DFT results

1. amorphous InGaZnO4, O atom (bonded to 2 Ga and 2 Zn; to 2 Ga and 1 Zn without the defect; 3.88 Å from the defect) at interstitial H (charge -1; as H on metal; nearest metals Ga at 1.6 Å, Zn at 2.0 Å, Ga at 2.8 Å, In at 3.0 Å and Ga at 3.3 Å): r2SCAN (remark: not checked against measurements; a learned potential made the glass; usually not the lowest form at this charge; includes a lasting rearrangement of the glass; without the cell's charged background, about 0.2 eV higher per unit of positive charge; with the core hole its sign may differ) initial-state O 1s binding-energy shift (relative to its element's mean in the defect-free film) -0.38 eV, initial-state O 1s binding-energy shift (relative to the same atom without the defect) 0.43 eV
2. amorphous Ga2O3, O atom (bonded to 3 Ga; 3.01 Å from the defect) at an O vacancy holding one H (charge +1; as H on metal; the missing O was bonded to 3 Ga; nearest metals Ga at 1.7 Å, Ga at 1.9 Å, Ga at 2.5 Å, Ga at 3.1 Å and Ga at 3.5 Å): r2SCAN (remark: not checked against measurements; a learned potential made the glass; without the cell's charged background, about 0.2 eV higher per unit of positive charge; with the core hole its sign may differ) initial-state O 1s binding-energy shift (relative to its element's mean in the defect-free film) -0.02 eV, initial-state O 1s binding-energy shift (relative to the same atom without the defect) 0.15 eV
3. amorphous In2O3, O atom (of a hydroxyl; neighbours In at 2.15 Å (which has 5 O), In at 2.22 Å (5 O), In at 2.44 Å (6 O); H at 0.967 Å; 0.97 Å from the defect) at interstitial H (charge -1; as a hydroxyl; nearest metals In at 2.5 Å, In at 2.5 Å, In at 2.6 Å, In at 2.8 Å and In at 2.8 Å): r2SCAN (remark: not checked against measurements; a learned potential made the glass; it may ionize in a larger cell; metals trap two of the electrons, and in HSE06 such forms are almost never as stable as charge +1; includes a lasting rearrangement of the glass; without the cell's charged background, about 0.2 eV higher per unit of positive charge; with the core hole its sign may differ) initial-state O 1s binding-energy shift (relative to its element's mean in the defect-free film) 0.49 eV, initial-state O 1s binding-energy shift (relative to the same atom without the defect) 0.20 eV
4. amorphous In-Ga-Zn oxide (In:Ga:Zn = 2:1:1), O atom (bonded to 3 In and 1 Ga; to 2 In and 1 Ga without the defect; 2.56 Å from the defect) at an O vacancy (charge +2; the missing O was bonded to 1 In and 2 Ga; nearest metals In at 2.0 Å, Ga at 2.6 Å, Ga at 2.7 Å, Zn at 3.1 Å and Zn at 3.3 Å): r2SCAN (remark: not checked against measurements; a learned potential made the glass; without the cell's charged background, about 0.2 eV higher per unit of positive charge; with the core hole its sign may differ) initial-state O 1s binding-energy shift (relative to its element's mean in the defect-free film) 0.44 eV, initial-state O 1s binding-energy shift (relative to the same atom without the defect) 0.68 eV